Calculated properties

Calculations on a neutral Pt-site vacancy in U2PtC2 [#139] (25-atom supercell) with PBEsol yield an avg. 1NN radial relaxation around the defect (+ outward, − inward) of 0.169 angstrom and a maximum change in position of a host atom of 0.169 angstrom.

With PBEsol, we obtain for an Y-for-Sc substitution in Ca2ScOsO6 [#14] (sublattice concentration 1/4) (remark: not the ground state; doubtful: differences from other cells or methods may come from unequal k-meshes, smearings or other settings) a maximum site-projected spin moment of 1.259 μB.

With MACE-MPA-0 (machine-learned potential), we obtain for TaW2Mo [Imm2] a formation enthalpy of -0.10 eV atom⁻¹.

With optPBE-vdW, we obtain for the neutral Ge self-interstitial in BeCu2GeTe4 [#82] (40 atoms per supercell, pure elements as reference) (remark: doubtful: it includes the strain energy of another functional's geometry) an energy of formation of 1.86 eV.

With LDA, we obtain for the (100) surface plane of RbMoPO5Cl [#129] (6.5 Å slab) a maximum site-projected spin moment of 0.771 μB.

With AM05, we obtain for ZrNbTa2SiGe [#44] an average DOS within approximately ±0.4 eV of the Fermi level of 0.466 states/eV per atom.

With PBEsol, we obtain for a Sb-for-Pd substitution (10-fold site) in Pd3S [#63] (doped with 8.33% antimony) an average DOS within approximately ±0.4 eV of the Fermi level of 0.546 states/eV per atom.

With LAK, we obtain for Ca3PBrCl2 [#123] an orientationally averaged effective hole mass (harmonic average) of 0.516 m_0 and a mixing enthalpy with respect to Pm-3m Ca3PBr3 and Pm-3m Ca3PCl3 of 5.041 meV atom⁻¹.

Calculations on TiPd5Cu2 [#139] with HSE06 yield a calculated band-gap energy of 0.00 eV.

Calculations on BiSb3Se4Te2 [Cm] with r²SCAN+rVV10 (remark: doubtful: it includes the strain energy of another functional's geometry) yield a formation enthalpy of -0.23 eV atom⁻¹.

With r²SCAN, we obtain for the (110) surface of HfAlC2 [P4/mmm] (6.8 Å film) a work function φ of 4.43 eV.

With HSE06, we obtain for the (001) surface of scheelite-type ScVO4 [I41/a] (5.3 Å film) a surface formation energy of 0.47 J/m2.

Calculations on YB4 [#127] with r²SCAN yield an average DOS within approximately ±0.4 eV of the Fermi level of 0.111 states/eV per atom.

With HSE06, we obtain for the (001) surface of Pb2CdS3 [Cmcm] (11.7 Å film) a nearest-neighbor distance averaged over all atoms of 2.655 angstrom, a slab thickness between the outermost nuclei of 8.945 angstrom and a min. internuclear distance of 2.507 angstrom.

With PBEsol, we obtain for a neutral O-site vacancy (site 3 of 3) in Ti3GeO8 [#65] (24-atom supercell) a calculated maximum gap around the Fermi energy of 1.339 eV and a calculated highest occupied to lowest unoccupied eigenvalue gap of 1.339 eV.

With r²SCAN, we obtain for Ag2ClF2 [#70] a lattice parameter a of 7.764 angstrom, a lattice constant b of 9.012 angstrom and a unit cell dimension c of 9.616 angstrom.

Calculations on the (110) surface plane of Ru2PtGa3 [#123] (8.6 Å slab) with r²SCAN+rVV10+SOC yield a surface formation energy of 1.85 J/m2.

Calculations on a Fe-for-Ni substitution in YbNi2B2C [#139] (doped with 25% iron) with optB88-vdW yield an average DOS within approximately ±0.4 eV of the Fermi level of 0.538 states/eV per atom.

With HISS, we obtain for the (010) surface plane of Hf2Ti3Ge4 [#14] (13.7 Å slab) a calculated band-gap energy of 0.00 eV.

With PBEsol, we obtain for the (10-11) surface plane of LaGa2Si2 [#164] (13.0 Å slab) a surface formation energy of 0.85 J/m2.

Calculations on Ba3NbTi2O9 [#164] with r²SCAN yield a lattice parameter a of 5.705 angstrom and a unit cell dimension c of 6.990 angstrom.

Calculations on a neutral Rh-site vacancy in Ba5RhAu2 [#55] (32-atom supercell) with PBEsol yield an average DOS within approximately ±0.4 eV of the Fermi level of 0.762 states/eV per atom.

With PET-OMAD-S (machine-learned potential), we obtain for SnHgS2 [R-3m] an atomic volume of 24.7 Å³ per atom.

With HSE06, we obtain for Zn5S4Te [I-4] a calculated smallest direct gap of 2.867 eV.